Calculated properties

orthorhombic ordered Sc0.4In0.4Ga0.2N (Immm), Ti-for-Sc substitution (Ti(Sc)), on 1 of 6 sublattice sites by PBEsol (remark: doubtful: the moment doesn't fit the electron count, so bands are partly filled on this k-mesh) => net μ_spin per cell 0.500 μB, largest on-site spin moment 0.180 μB
Cu2SnCl6 (R3), Ag substituting for Cu (site 2 of 2), 1 in 8 by r2SCAN+D3(BJ) => unit-cell parameter a 6.406 Å, c-axis length 17.57 Å, average distance from the impurity site to the 3 nearest atoms 2.498 Å, change in average atomic volume 1.142 %
c-boron monophosphide, Pt-for-B substitution (Pt(B)), on 1 of 27 sublattice sites by TPSS (remark: doubtful) => net μ_spin per cell 0.001 μB, largest on-site spin moment 0.000 μB
tetragonal La-In compound La5In3 (101) (I4/mcm), 8.3 Å thick by HISS => calculated energy band gap 0.00 eV
YIr2P2 (P4/nmm) by r2SCAN => E_form -1.10 eV atom⁻¹
monoclinic Cd3 S2 Se1 (Cc) by HSE06 => volume per atom 26.7 Å^3/atom
orthorhombic cesium tetrabromogallate (CsGaBr4) (Pnma), (100)-oriented surface, 18.2 Å thick by MS0 => E_vac − E_CBM 2.70 eV
monoclinic Nb-Mo-Ru compound Nb3MoRu (C2/c), W-for-Mo substitution (W(Mo)), on 1 of 6 sublattice sites by MS1 => density of electronic states g(E) within roughly 0.4 eV on either side of the Fermi level 0.488 states/eV per atom